Crystal; Symmetry; System; Method; Density of states within about 0.4 eV of the Fermi level [states/eV per atom]
HfMoSe3Te; P3m1; neutral Se-on-Hf antisite defect (Se_Hf), 24-atom cell; rev-vdW-DF2; 0.285
Co2NiSi6; P-3m1; As substituting for Si (next to 1 Co and 3 Ni), 4.17% As; DFT (r2SCAN); 0.220